DFT results

WHf$_2$N (Immm) was studied in DFT-PBEsol, where its lowest optical phonon at the zone centre (negative if imaginary) equals 125.4 cm⁻¹.